| compound | space group | method | result | observed |
|---|---|---|---|---|
| AgBiW<sub>2</sub>O<sub>8</sub> | I-4, No. 82 | HSE06 | calculated lowest direct bandgap 4.00 eV | - |
| V3O5 | P-1 | r2SCAN+U | density ρ 4.69 g cm⁻³ | V3O5 (P2/c): density 4.73 g/cm³ |